Simulation summary

formula & symmetry & theory & calculated band gap E$_g$ [eV] \\
\hline
Li$_2$NiW$_2$O$_8$ & P$\bar{1}$, triclinic & HSE06 & 4.04 \\